Computed values

La2NBi(100) (P4/nmm), film thickness 4.8 Å
functional: BEEF-vdW
EA: 2.87 eV

ordered Ga0.75Al0.25P0.25Sb0.75(11-20) (P3m1), film thickness 6.3 Å
functional: HISS+SOC
remark: doubtful: this k-mesh is coarse for a metal
EA: 4.40 eV

BaAgSbSe3 (P21/m), (001) surface, 9.0 Å film
functional: HISS+SOC
EA: 3.88 eV

In2Al2NP3(11-20) (P3m1), film thickness 9.6 Å
functional: HSE12s
EA: 4.15 eV

ordered In0.25Al0.75P0.75Sb0.25(11-20) (R3m), film thickness 8.1 Å
functional: r2SCAN+D3(BJ)
EA: 4.09 eV

ordered Ga0.8Al0.2As(100) (Imm2), film thickness 4.0 Å
functional: DFT-r2SCAN
EA: 3.57 eV

C2N2H5Cl (Cmc2_1), sheet, 3-layer stack
functional: HISS
remark: doubtful
EA: 3.29 eV

NiRhF6(10-10) (R-3), film thickness 5.7 Å
functional: r2SCAN+rVV10
EA: 7.70 eV

KNa2P, (110) film, thickness ≈ 8 Å, indices referred to the ordered cell
functional: PBEsol+D3(BJ)
EA: 2.97 eV

Zn5S4Se (I-4m2), (100) surface, 7.7 Å film
functional: DFT-r2SCAN
EA: 3.37 eV

MgAl2GeO6(110) (C2/c), film thickness 12.5 Å
functional: TASK
EA: 2.99 eV

FrRb4H5(100) (Immm), film thickness 4.2 Å
functional: DFT-r2SCAN
EA: 0.57 eV

ordered Cd0.25Zn0.75Se0.5Te0.5(11-20) (P3m1), film thickness 8.4 Å
functional: DFT-PBEsol
EA: 3.75 eV

HfSeHBr (R3m), sheet, 3-layer stack
functional: HISS+SOC
remark: doubtful
EA: 6.38 eV

Cd3Se2Te(010) (Cc), film thickness 3.8 Å
functional: DFT-r2SCAN
EA: 3.61 eV

BaSnF6(001) (Fm-3m), film thickness 13.6 Å
functional: LAK
EA: 3.11 eV